Calculated properties

Q: What does G0W0@r²SCAN, with spin-orbit coupling where it matters, at 300 K give for Ca4Nb2O9 in P21/c?
A: The DOS mass of electrons m$_{de}$ from G0W0 quasiparticle bands is 1.31 m_e.